Computed values

PBEsol+DMFT predicts that a neutral vacancy on the fluorine sublattice (V_F) (site 3 of 3) in indium chromium gallium fluoride (InCrGaF6) [C2, No. 5] (27 atoms/cell) has a largest paramagnetic-state d-shell local moment at long times of 3.941 Bohr magnetons and a largest instantaneous d-shell moment m_inst of 3.966 Bohr magnetons.
PBEsol+DMFT predicts that a fluorine dopant on an oxygen site (F_O) in MoOBr4 [I4, No. 79] (1 in every 5 substituted) has a largest paramagnetic-state d-shell local moment at long times of 0.409 Bohr magnetons and a largest instantaneous d-shell moment m_inst of 1.739 Bohr magnetons.
PBEsol+DMFT predicts that a hafnium dopant on a tantalum site (Hf_Ta) in tantalum niobium vanadium nitride (TaNbV2N4) [P-6m2, No. 187] (1 in every 4 substituted) has a largest paramagnetic-state d-shell local moment at long times of 0.132 Bohr magnetons and a largest instantaneous d-shell moment m_inst of 1.700 Bohr magnetons.
PBEsol+DMFT predicts that yttrium manganese iron germanide (YMnFeGe2) [F222, No. 22] has a largest paramagnetic-state d-shell local moment at long times of 2.399 Bohr magnetons and a largest instantaneous d-shell moment m_inst of 2.858 Bohr magnetons.